We ran rev-vdW-DF2 on an ordered monolayer of the thiol C18H38S (R-SH → RS* + ½ H2, R = octadecyl) on bare (100)-oriented copper surface (grafting density 5.26 molecules/nm², 2 per simulation cell) (remark: this kind of calculation missed its lab check; without the metal adatoms that real thiolates bind; such tilts were far too large) and found that its mean tilt of the tails from the surface normal is 29.5 degrees.

We ran rev-vdW-DF2 on an ordered monolayer of the alkene C13H27N (Si-H* + R-CH=CH2 → Si-CH2CH2R*, R = 11-aminoundecyl) on (2×1)-reconstructed Si(100) surface with each dimer atom capped by a single H (grafting density 3.38 molecules/nm², 2 per simulation cell) (remark: this kind of calculation missed its lab check; such tilts were far too large) and found that its mean tilt of the tails from the surface normal is 56 degrees.

When an ordered monolayer of the alkyne C10H18 (R-C≡CH → RCC* + ½ H2, R = octyl) on bare Mo(110) (4.09 molecules per nm², 2 per cell) is calculated with rev-vdW-DF2 (remark: this kind of calculation missed its lab check; such tilts were far too large), the mean tilt of the tails from the surface normal is 41.5 degrees.

When an ordered monolayer of the aminosilane C16H34F3NSi (O-H* + R-SiMe2(NMe2) → O-SiMe2R* + HNMe2, R = 12,12,12-trifluorododecyl) on α-quartz SiO2(0001) surface with a geminal silanol density of 9.7 nm⁻² (grafting density 3.25 molecules/nm², 2 per simulation cell) is calculated with rev-vdW-DF2 (remark: this kind of calculation missed its lab check; such tilts were far too large), the mean tilt of the tails from the surface normal is 51 degrees.